DFT results

| compound | system | method | remark | result |
|---|---|---|---|---|
| the first transition state in the aqueous cleavage of the Sn-O bond of Sn(CH3)(OH)2-OSn(OH)2CH3 (a cluster model of a tin-oxo resist) by HCl | 3 further explicit waters, etchant at 1 mol/L, its parts already together, a path on which the metal first binds the new group; at this point: Sn-Cl forms | ωB97M-V/SMD//B3LYP-D4 | - | WBI(Sn–O_leaving) 0.55; intrinsic atomic orbital partial charge on the central tin atom 1.82 e; IAO charge on the leaving O -0.86 e; WBI of the forming Sn–Cl bond 0.15 |
| adsorbed COOH on Ru(0001) bearing 1.3 preadsorbed 1,1,1,5,5,5-hexafluoroacetylacetonate (hfac) groups per nm² | 1.59 nm² cell, hfac: hexafluoroacetylacetonate | rev-vdW-DF2 | - | minimum adsorbate–surface O–Ru distance 2.14 angstrom; minimum adsorbate–surface C–Ru distance 2.05 angstrom; longest O-C bond length in the adsorbate 1.32 angstrom; O–H bond length in the adsorbate 1.00 angstrom |
| amorphous SiOCN network in which 11% of the atoms are hydrogen (simulation cell Si40O40N18C10H14) | reaction Si-O + CH3OH → Si-OCH3 + H-O of one molecule with one Si-O bond, for cleavage of one 1.63 Å bond selected for a low transition-state energy, where the attacked Si has 4 O neighbors and the departing O has 2 Si neighbors, with an Si–O–Si angle of 156° | r²SCAN+rVV10 | the glass is a bond-switching model | ZPVE contribution to the reactant-complex energy (w.r.t. the infinitely separated molecule and glass) 0.05 eV; zero-point correction to E_TS, with the free gas and the empty glass as reference -0.03 eV; ZPVE contribution to the reaction energy ΔE_r (w.r.t. the gas-phase reactant and guest-free glass) 0.07 eV |
| amorphous In-Zn mixed oxide with a molar In-to-Zn ratio of 5:1 | In atom (bonded to 5 O; 2.86 Å from the defect) at interstitial H (charge -1; as H on metal; nearest metals In at 1.9 Å, In at 2.0 Å, In at 2.9 Å, Zn at 3.1 Å and Zn at 3.4 Å) | r²SCAN | not checked against measurements; a learned potential made the glass; usually not the lowest form at this charge; without the cell's charged background, about 0.2 eV higher per unit of positive charge; with the core hole its sign may differ | In 1s binding energy shift in the initial-state approximation, relative to the In mean in the pristine film 0.50 eV; In 1s binding energy shift without final-state effects, relative to the same atom in the absence of the defect -0.05 eV |
| PtCl2(CO)2 adsorbed on Si-terminated PtSi(011) (b < a < c) precovered with 2.5 H nm⁻² | surface cell area 1.58 nm² | rev-vdW-DF2 | this method missed its lab check on clean surfaces; a pose with a barely broken bond is lower; an adsorbed state may be short-lived; it may split as it lands | surface binding energy of the adsorbate, E_b (negative if bound) -1.91 eV |
| antipolar orthorhombic (Pbca) Hf0.5Zr0.5O2 with uncompensated vacancies on 3.12% of the O sites | clamped to the polar phase's (001) plane at -2% biaxial strain, in its own lowest orientation, one quasi-random Hf16Zr16O62 cell | LDA | not checked against measurements | energy relative to the polar o-phase (Pca2_1) film -44.7 meV per formula unit |
| bare GaAs(110) with an in-plane strain of +3.0% | neutral In atom on Ga's site, 1.44 nm² surface cell | ωB97M-V//r²SCAN+rVV10 | r2SCAN+rVV10 missed its lab check | surface segregation energy referenced to layer 6, negative if favored -0.08 eV; ΔE_seg(L6→L2), negative for favourable segregation -0.04 eV; ΔE_seg from layer 6 to layer 3, negative when the atom prefers layer 3 -0.03 eV; E_seg, 6th → 4th layer (negative if favorable) 0.01 eV |
| SiO2(101) (α-cristobalite, 4.9 single silanols/nm²) | band of the antisymmetric deformation of CH3 bonded to C (2 modes per cell) at the reacting site after the step O-SiMe3* + ZnEt2 → O-ZnEt* + SiMe3Et (earlier: SiMe3(NMe2) binds at O-H and loses NMe2 as HNMe2), cell area 1.6 nm² | PBEsol | not checked against measurements; the product may have lower forms | I_IR per cell (E ⊥ surface) 3.0 km/mol |